Simulation summary

formula & method & remark & activation energy for adatom hopping on the upper terrace [eV] & step-edge diffusion barrier (hopping along the step's foot) [eV] & E$_{a}$ for step descent by hopping (initial state at the upper step edge) [eV] & ES barrier for descent by hopping, E$_{saddle}$(step) − E$_{saddle}$(terrace) [eV] & step-descent barrier by exchange, from the upper step edge [eV] & E$_{ES}$ (exchange), descent saddle relative to terrace saddle [eV] \\
\hline
single Rh adatom at an Mg-substituted B-type step of Rh(111), with every second edge atom replaced by Mg & RPBE & the same calculation in r2SCAN+rVV10 missed its lab check on barriers; the adatom is metastable, as it's lower once it enters or rearranges the surface; the added element's arrangement is assumed & 0.231 & 0.716 & 1.021 & 0.677 & 0.298 & -0.046 \\
Pt/Cu(111) (single adatom, B step, triangular microfacet) & GGA-PBEsol & the same calculation in r2SCAN+rVV10 missed its lab check on barriers; the adatom is metastable, as it's lower once it enters or rearranges the surface & 0.043 & 0.550 & 0.988 & 0.811 & 0.024 & -0.153 \\
single Rh adatom at a close-packed step of Ir(100) & r2SCAN+rVV10 & this method missed its lab check on barriers & 1.021 & 0.923 & 1.411 & 0.379 & 1.501 & 0.469 \\
single Ru adatom at a B step of stepped Ru(0001) (triangular microfacet, every third step-edge site being Sn) & RPBE & the same calculation in r2SCAN+rVV10 missed its lab check on barriers; functionals disagree on its spin; the added element's arrangement is assumed & 0.786 & 1.008 & 0.690 & 0.315 & 0.262 & -0.112 \\
single Al adatom at a close-packed step of Mo(110) & GGA-PBEsol & the same calculation in r2SCAN+rVV10 missed its lab check on barriers & 0.481 & 0.470 & 0.976 & 0.663 & 1.057 & 0.744 \\
one Cu adatom at the A step of Co(0001), the step with a square microfacet & RPBE & the same calculation in r2SCAN+rVV10 missed its lab check on barriers & 0.067 & 0.261 & 0.446 & 0.374 & 0.596 & 0.524 \\